First-principles data

Crystal & Case & Method & Remark & log10 of the effective defect diffusivity in cm²/s at 100 °C, Fermi level at the conduction band minimum, including trapping at charge -1 & log10 of the effective defect diffusivity in cm²/s at 200 °C, Fermi level at the conduction band minimum, including trapping at charge -1 & log10 of the effective defect diffusivity in cm²/s at 300 °C, Fermi level at the conduction band minimum, including trapping at charge -1 \\
\hline
H interstitial defect in a low-density amorphous InGaZnO4 network (5.24 g cm⁻³) & mean value over samples & HISS + transition-state theory with r2SCAN prefactors & a learned potential made the glass; the activation energy is too high, to judge by measurements & -21.2 & -17.0 & -14.3 \\